DFT results

Q: What does r2SCAN with independent particles and HSE06's gap, at 589 nm give for LiSrCaMg$_{2}$AlN$_{4}$ in P2/m, No. 10 (gap: HSE06, wavelength: 589, thickness: 500)?
A: The sub-direct-gap refractive index n(589 nm) is 2.26 and the birefringence Δn at 589 nm for a photon energy below the direct gap is 0.081.

Task: estimate the HSE06 result for iron trialuminide in P4$_{2}$/mnm, No. 136.
Answer: computed energy band gap 0.65 eV

Task: estimate the r²SCAN result for titanium pyroarsenate in C2, No. 5.
Answer: formation energy -1.89 eV per atom

Task: estimate the HSE06 result for lead dioxide in Pbca, No. 61.
Answer: computed energy band gap 0.38 eV
In experiments on PbO2 (β, P42/mnm), the optical gap is 1.7 eV.

Q: What does r2SCAN+rVV10 give for Al$_{5}$As$_{3}$S$_{3}$ in P3m1, No. 156?
A: The modulus of rigidity (G) is 18 GPa and the E is 49 GPa.

Q: What does r²SCAN give for Ca$_{2}$Cd$_{15}$Al$_{2}$Si$_{6}$O$_{32}$ in P-1, No. 2?
A: The modulus of rigidity (G) is 39 GPa and the E is 106 GPa.

Q: What does r²SCAN give for FeNi4Pt4Au2 in R-3m?
A: The formation energy is -0.05 eV per atom.

Task: estimate the HSE06+D3 result for As23Te2S24Br23 in P1.
Answer: computed E$_{g}$^SOC 1.57 eV, ρ$_{calc}$ 4.32 g/cc and energy above the lowest-energy combination of other phases 18 meV/atom